First-principles data

crystal & space group & theory & theoretical density [g cm⁻³] & cohesion energy [eV atom⁻¹] \\
\hline
Ba$_2$SrZr$_2$O$_7$ & C2/m, #12 & r2SCAN meta-GGA & 5.80 & 6.56 \\